{"formula": "Ti8Ta2Rh", "sg": "P-1", "case": "niobium replacing titanium (next to 1 Rh, 1 Ta and 9 Ti), site fraction 1/24", "xc": "HSE03", "electronic DOS in a window of about ±0.4 eV centered on the Fermi energy [states/eV per atom]": 0.951}
{"formula": "Nb3B4", "sg": "C2/m", "case": "chlorine replacing boron (9-fold site), site fraction 1/20", "xc": "HSE06", "electronic DOS in a window of about ±0.4 eV centered on the Fermi energy [states/eV per atom]": 0.261}
{"formula": "PdF5", "sg": "C2/c", "case": "neutral H interstitial, 36-atom cell", "xc": "r2SCAN+D3(BJ)", "electronic DOS in a window of about ±0.4 eV centered on the Fermi energy [states/eV per atom]": 0.753}
{"formula": "CaMgAg5", "sg": "I-4m2", "xc": "r2SCAN-L", "electronic DOS in a window of about ±0.4 eV centered on the Fermi energy [states/eV per atom]": 0.361}
{"formula": "VMo2NbS8", "sg": "Cm", "case": "neutral sulfur-on-molybdenum antisite (site 1 of 2), 24 atoms per supercell", "xc": "HSE06+D3(BJ)", "electronic DOS in a window of about ±0.4 eV centered on the Fermi energy [states/eV per atom]": 0.271}
{"formula": "TiPdGe", "sg": "P-62m", "case": "hafnium replacing titanium, dopant: Hf, 11.1%", "xc": "optB88-vdW", "electronic DOS in a window of about ±0.4 eV centered on the Fermi energy [states/eV per atom]": 0.619}
{"formula": "MnCo2Ge", "sg": "Fm-3m", "case": "platinum replacing germanium, site fraction 1/8", "xc": "AM05", "electronic DOS in a window of about ±0.4 eV centered on the Fermi energy [states/eV per atom]": 0.596, "highest spin magnetic moment among all atomic sites [Bohr magnetons]": 3.021}
{"formula": "Ti5MnIr6", "sg": "P2/m", "case": "hafnium replacing titanium (next to 8 Ir and 4 Ti), site fraction 1/10", "xc": "HSE06", "remark": "not the ground state", "electronic DOS in a window of about ±0.4 eV centered on the Fermi energy [states/eV per atom]": 0.316, "spin polarisation in the vicinity of the Fermi level [%]": -0.57, "net spin magnetic moment per cell [Bohr magnetons]": 9.932, "highest spin magnetic moment among all atomic sites [Bohr magnetons]": 4.283}
{"formula": "Mg2LaNi9", "sg": "R-3m", "xc": "GGA-PBEsol", "electronic DOS in a window of about ±0.4 eV centered on the Fermi energy [states/eV per atom]": 1.111, "spin polarisation in the vicinity of the Fermi level [%]": -9.12, "highest spin magnetic moment among all atomic sites [Bohr magnetons]": 0.123}
{"formula": "WPt14Pd", "sg": "P4/mmm", "case": "iridium replacing platinum (site 1 of 5), site fraction 1/28", "xc": "r²SCAN", "electronic DOS in a window of about ±0.4 eV centered on the Fermi energy [states/eV per atom]": 1.131}
{"formula": "LiSr4Fe3O12", "sg": "Im-3m", "xc": "HSE06", "electronic DOS in a window of about ±0.4 eV centered on the Fermi energy [states/eV per atom]": 0.249, "highest spin magnetic moment among all atomic sites [Bohr magnetons]": 2.928}
{"formula": "TaNbRu4Co2", "sg": "P4/mmm", "case": "neutral tantalum vacancy defect, 32 atoms per supercell", "xc": "GGA-PBEsol", "electronic DOS in a window of about ±0.4 eV centered on the Fermi energy [states/eV per atom]": 1.229}
{"formula": "Sr3YPd8", "sg": "Cm", "case": "neutral Sr vacancy (next to 12 Pd, 3 Sr and 1 Y), 36-atom cell", "xc": "GGA-PBEsol", "electronic DOS in a window of about ±0.4 eV centered on the Fermi energy [states/eV per atom]": 0.517}
{"formula": "TiPt4Ni3Si8", "sg": "Pm", "xc": "GGA-PBEsol", "electronic DOS in a window of about ±0.4 eV centered on the Fermi energy [states/eV per atom]": 0.416}
{"formula": "MgAu8Al2", "sg": "P-1", "case": "silicon replacing aluminum, site fraction 1/6", "xc": "GGA-PBEsol", "electronic DOS in a window of about ±0.4 eV centered on the Fermi energy [states/eV per atom]": 0.245}
{"formula": "Sc2TaBC", "sg": "C2", "xc": "GGA-PBEsol", "electronic DOS in a window of about ±0.4 eV centered on the Fermi energy [states/eV per atom]": 0.553, "G_H [GPa]": 84.31, "polycrystalline Young's modulus (Hill) [GPa]": 206.9, "highest Γ-point phonon frequency of the simulation cell [cm⁻¹]": 675.5, "mixing energy relative to Sc2TaC2 and Sc2TaB2 in the C2/c structure [meV atom⁻¹]": -5.941, "VRH Poisson's ratio": 0.227}
{"formula": "D019 Ti3In", "case": "tantalum replacing indium, site fraction 1/6", "xc": "r²SCAN", "electronic DOS in a window of about ±0.4 eV centered on the Fermi energy [states/eV per atom]": 1.097}
{"formula": "La2IrPt3Ga4", "sg": "C222", "xc": "GGA-PBEsol", "electronic DOS in a window of about ±0.4 eV centered on the Fermi energy [states/eV per atom]": 0.565}
{"formula": "Sn2Si4C3Ge3", "sg": "P1", "case": "neutral Si vacancy (site 4 of 4), 24-atom cell", "xc": "LDA", "electronic DOS in a window of about ±0.4 eV centered on the Fermi energy [states/eV per atom]": 0.175}
{"formula": "Hf3Ta3NbC7", "sg": "P1", "case": "boron replacing carbon (site 4 of 7), site fraction 1/14", "xc": "r²SCAN", "electronic DOS in a window of about ±0.4 eV centered on the Fermi energy [states/eV per atom]": 0.249}
{"formula": "YbCdGe", "sg": "P31m", "case": "neutral cadmium-on-germanium antisite (next to 6 Cd and 3 Yb), 27 atoms per supercell", "xc": "r²SCAN", "electronic DOS in a window of about ±0.4 eV centered on the Fermi energy [states/eV per atom]": 0.213}
{"formula": "Ti4VN4", "sg": "I4/m", "xc": "MS0", "electronic DOS in a window of about ±0.4 eV centered on the Fermi energy [states/eV per atom]": 0.402}
{"formula": "Sc3P2Bi", "sg": "P63/mmc", "case": "neutral scandium vacancy defect (3-fold site), 36 atoms per supercell", "xc": "LDA", "electronic DOS in a window of about ±0.4 eV centered on the Fermi energy [states/eV per atom]": 0.353}
{"formula": "CaYIn6", "sg": "P4/mmm", "case": "hafnium replacing yttrium, site fraction 1/4", "xc": "GGA-PBEsol", "electronic DOS in a window of about ±0.4 eV centered on the Fermi energy [states/eV per atom]": 0.454}